Computed values

Ru_i diffusion in ferroelectric orthorhombic hafnia (path: the lowest for long-range travel along one line, charge +2) was studied in DFT (PBEsol) (remark: a rival form or path lies close; not checked against measurements), where its minimum eigenvalue of ΔP_ij = P_ij(saddle) − ⟨P_ij(ground state)⟩, averaged over orientations, P being the elastic dipole tensor (positive for expansion) equals -21.0 eV, its intermediate principal component of the activation elastic dipole, saddle point minus orientation-averaged ground state (positive if it expands the crystal) equals -2.0 eV and its max. principal value of the migration dipole tensor, transition state minus orientational average of the ground state (> 0 for expansion) equals 16.8 eV.
F migration by the interstitial mechanism in θ-Al2O3 (C2/m) (path: the lowest for long-range travel along one line, charge -1) was studied in DFT (PBEsol) (remark: not checked against measurements), where its minimum eigenvalue of ΔP_ij = P_ij(saddle) − ⟨P_ij(ground state)⟩, averaged over orientations, P being the elastic dipole tensor (positive for expansion) equals -10.6 eV, its intermediate principal component of the activation elastic dipole, saddle point minus orientation-averaged ground state (positive if it expands the crystal) equals -0.4 eV and its max. principal value of the migration dipole tensor, transition state minus orientational average of the ground state (> 0 for expansion) equals 4.5 eV.
Within HSE06 hybrid DFT, vacancy-assisted diffusion of substitutional B on C sites in 4H-silicon carbide (P6_3mc) (path: the lowest for long-range travel within one plane, charge -1) (remark: a rival form or path lies close; not checked against measurements) is found to have a minimum eigenvalue of ΔP_ij = P_ij(saddle) − ⟨P_ij(ground state)⟩, averaged over orientations, P being the elastic dipole tensor (positive for expansion) of -12.5 eV, an intermediate principal component of the activation elastic dipole, saddle point minus orientation-averaged ground state (positive if it expands the crystal) of -11.4 eV and a max. principal value of the migration dipole tensor, transition state minus orientational average of the ground state (> 0 for expansion) of 30.3 eV.
O migration by the interstitial mechanism in MnP-type NiSi (Pnma) (path: the lowest for long-range travel along one line) was studied in RPBE (remark: a rival form or path lies close; not checked against measurements), where its minimum eigenvalue of ΔP_ij = P_ij(saddle) − ⟨P_ij(ground state)⟩, averaged over orientations, P being the elastic dipole tensor (positive for expansion) equals -7.2 eV, its intermediate principal component of the activation elastic dipole, saddle point minus orientation-averaged ground state (positive if it expands the crystal) equals -1.0 eV and its max. principal value of the migration dipole tensor, transition state minus orientational average of the ground state (> 0 for expansion) equals 4.2 eV.
Within HSE06 hybrid DFT, Mg_i diffusion in cubic diamond (carbon) (path: the lowest for long-range travel, charge +2) (remark: the same calculation in r2SCAN missed its lab check) is found to have a minimum eigenvalue of ΔP_ij = P_ij(saddle) − ⟨P_ij(ground state)⟩, averaged over orientations, P being the elastic dipole tensor (positive for expansion) of -24.2 eV, an intermediate principal component of the activation elastic dipole, saddle point minus orientation-averaged ground state (positive if it expands the crystal) of 17.8 eV and a max. principal value of the migration dipole tensor, transition state minus orientational average of the ground state (> 0 for expansion) of 17.8 eV.
Within HSE06 hybrid DFT, C_i diffusion in CuAu-I ordered In0.5Ga0.5As (an ordered alloy, path: the lowest for long-range travel within one plane, charge +2) (remark: a rival form or path lies close; not checked against measurements) is found to have a minimum eigenvalue of ΔP_ij = P_ij(saddle) − ⟨P_ij(ground state)⟩, averaged over orientations, P being the elastic dipole tensor (positive for expansion) of -5.1 eV, an intermediate principal component of the activation elastic dipole, saddle point minus orientation-averaged ground state (positive if it expands the crystal) of 3.7 eV and a max. principal value of the migration dipole tensor, transition state minus orientational average of the ground state (> 0 for expansion) of 6.2 eV.
Within HSE06 hybrid DFT, Ti_i diffusion in monoclinic zirconium dioxide (path: the lowest for long-range travel along one line, charge +4) (remark: a rival form or path lies close; not checked against measurements) is found to have a minimum eigenvalue of ΔP_ij = P_ij(saddle) − ⟨P_ij(ground state)⟩, averaged over orientations, P being the elastic dipole tensor (positive for expansion) of -7.7 eV, an intermediate principal component of the activation elastic dipole, saddle point minus orientation-averaged ground state (positive if it expands the crystal) of 10.2 eV and a max. principal value of the migration dipole tensor, transition state minus orientational average of the ground state (> 0 for expansion) of 22.6 eV.
Sb_i diffusion in zinc-blende Si0.5Ge0.5 (F-43m) (an ordered alloy, path: the lowest for long-range travel within one plane, charge -1) was studied in DFT (PBEsol) (remark: a rival form or path lies close; not checked against measurements), where its minimum eigenvalue of ΔP_ij = P_ij(saddle) − ⟨P_ij(ground state)⟩, averaged over orientations, P being the elastic dipole tensor (positive for expansion) equals -4.9 eV, its intermediate principal component of the activation elastic dipole, saddle point minus orientation-averaged ground state (positive if it expands the crystal) equals 0.5 eV and its max. principal value of the migration dipole tensor, transition state minus orientational average of the ground state (> 0 for expansion) equals 8.9 eV.
Within r2SCAN meta-GGA, B migration by the interstitial mechanism in MgO (Fm-3m) (path: the lowest for long-range travel, charge +3) (remark: not checked against measurements) is found to have a minimum eigenvalue of ΔP_ij = P_ij(saddle) − ⟨P_ij(ground state)⟩, averaged over orientations, P being the elastic dipole tensor (positive for expansion) of -7.0 eV, an intermediate principal component of the activation elastic dipole, saddle point minus orientation-averaged ground state (positive if it expands the crystal) of 4.8 eV and a max. principal value of the migration dipole tensor, transition state minus orientational average of the ground state (> 0 for expansion) of 20.6 eV.
Within r2SCAN meta-GGA, B_i diffusion in tetragonal rutile tin dioxide (path: the lowest for long-range travel along one line, charge +3) (remark: not checked against measurements) is found to have a minimum eigenvalue of ΔP_ij = P_ij(saddle) − ⟨P_ij(ground state)⟩, averaged over orientations, P being the elastic dipole tensor (positive for expansion) of -3.1 eV, an intermediate principal component of the activation elastic dipole, saddle point minus orientation-averaged ground state (positive if it expands the crystal) of -2.4 eV and a max. principal value of the migration dipole tensor, transition state minus orientational average of the ground state (> 0 for expansion) of 7.6 eV.
Within DFT (PBEsol), vacancy-assisted diffusion of substitutional Ge on Ti sites in hexagonal close-packed titanium (path: the lowest for long-range travel within one plane) (remark: a rival form or path lies close; this method missed its lab check) is found to have a minimum eigenvalue of ΔP_ij = P_ij(saddle) − ⟨P_ij(ground state)⟩, averaged over orientations, P being the elastic dipole tensor (positive for expansion) of -2.1 eV, an intermediate principal component of the activation elastic dipole, saddle point minus orientation-averaged ground state (positive if it expands the crystal) of -0.9 eV and a max. principal value of the migration dipole tensor, transition state minus orientational average of the ground state (> 0 for expansion) of 9.1 eV.
Pt_i diffusion in ordered Hf0.5Zr0.5O2 (Pc) (an ordered alloy, path: the lowest for long-range travel along one line, charge +2) was studied in r2SCAN meta-GGA (remark: a rival form or path lies close; not checked against measurements), where its minimum eigenvalue of ΔP_ij = P_ij(saddle) − ⟨P_ij(ground state)⟩, averaged over orientations, P being the elastic dipole tensor (positive for expansion) equals -14.9 eV, its intermediate principal component of the activation elastic dipole, saddle point minus orientation-averaged ground state (positive if it expands the crystal) equals 6.2 eV and its max. principal value of the migration dipole tensor, transition state minus orientational average of the ground state (> 0 for expansion) equals 26.1 eV.